First-principles data

crystal, system, functional, remark, shortest S_ads–Ni_surf bond distance [angstrom]
"H2S on clean NiSi(010) (Pnma setting, b the shortest axis)", "molecular adsorption, coverage 0.89 nm⁻²", RPBE, "the thin slab distorts; the surface is metastable, as it has a lower form; at best metastable, as a reacted form is lower in r2SCAN+rVV10; a bond of the surface opens", 2.22